{"compound": "Sr2BrClI2", "space_group": "Cm, no. 8", "method": "LDA", "remark": "doubtful: it includes the strain energy of another functional's geometry", "enthalpy of mixing ΔH_mix from the C2/m end members SrBrI and SrClI [meV/atom]": 23.44}